compound & functional & remark & log10 k_des (s⁻¹) at 200 °C & log10 k_des (s⁻¹) at 300 °C & log10 k_des (s⁻¹) at 400 °C \\
\hline
Al(N(CH₃)₂)2Cl/NiAl(100) (Al-terminated) & detailed balance with unit sticking on optB88-vdW//rev-vdW-DF2 & the same calculation in rev-vdW-DF2 missed its lab check on binding energies & -18.3 & -11.7 & -7.0 \\